According to SCAN, Zn2SSe (Pmm2) has a calculated minimum direct energy gap of 2.096 eV.
At the PET-OMat-S (machine-learned potential) level, ReRh2 (Cmcm) (at 5 GPa) shows a volume per atom of 14.0 A^3/atom.